{"formula": "Ba₃AlGaGeSi", "sg": "#9", "xc": "MACE-MPA-0 (machine-learned potential)", "mixing enthalpy with respect to C2/c Ba₃Al₂GeSi and C2/c Ba₃Ga₂GeSi [meV/atom]": -0.802}